First-principles data

## LiFeSi2O6 (P2_1, #4)
r2SCAN+U results
heat of formation: -2.54 eV per atom

## sodium titanium vanadium oxide (NaTiVO4) (P2_1, #4)
r2SCAN+U results
calculated smallest valence-to-conduction band separation at the same k-point: 1.33 eV

## CrPS3 (C2/m, #12)
r2SCAN+rVV10 results
D_calc: 2.99 g/cc
ΔE vs. competing phases: 91 meV atom⁻¹
E_coh per atom: 3.88 eV per atom

## lithium manganese oxide (LiMn3O6) (Cm, #8)
r2SCAN+U results
net magnetization: 1.00 μ_B/atom

## Ni2GeSi (P2_1/m, #11)
r2SCAN results
heat of formation: -0.36 eV per atom

## ReO3 (P6/mmm)
r2SCAN results
heat of formation: -1.69 eV per atom
expt.: ReO3 (cubic, Pm-3m): formation enthalpy = -611 kJ/mol (298 K)

## lithium iridium antimonide (LiIr2Sb) (Fm-3m, #225)
r2SCAN results
heat of formation: -0.26 eV per atom

## strontium rhodium arsenide (SrRh6As4) (I4mm, #107)
r2SCAN results
heat of formation: -0.48 eV per atom